With rev-vdW-DF2, we obtain for SiBr* on W(110) a shortest bond from adsorbate Si to surface W of 2.46 Å and a Si-Br bond length within the adsorbate of 2.24 Å.